Computed values

According to DFT (r2SCAN), a complex of a Si atom occupying an Y lattice site and a Ge atom occupying an Y lattice site in C-type Y2O3 (charge +2, C1 symmetry, local vibrational mode: the highest of 4 found about its light atoms, mainly a stretch of O-Si) has a modal KE fraction (O neighbour, 1.66 Å from defect Si) of 0.61, a proportion of the vibrational mode's kinetic energy localised on the silicon of the defect of 0.32, a modal KE fraction (O neighbour, 1.69 Å from defect Si) of 0.03 and an angle between ⟨111⟩ and the displacement of the defect Si atom of 21 deg. At the DFT (r2SCAN) level, a complex of a Ga vacancy and a Si atom occupying a Ga lattice site in GaN (charge -2, C1 symmetry, local vibrational mode: the 2nd highest of 6 found about its light atoms, mostly of atoms other than the defect's Si) (remark: the defect has a further local mode, which wasn't calculated; may lie within the host's longitudinal optical band) shows a modal KE fraction (N neighbour, 1.79 Å from defect Si) of 0.40, a kinetic energy distribution (KED) fraction for the more strongly contributing of 2 N atoms located 1.80 Å from the defect Si of 0.16, a fraction of the mode's kinetic energy on an N atom 1.80 Å from the defect's Si (smaller fraction of 2 such atoms) of 0.12, a proportion of the vibrational mode's kinetic energy localised on the silicon of the defect of 0.08 and a modal KE fraction (N neighbour, 1.69 Å from defect Si) of 0.03.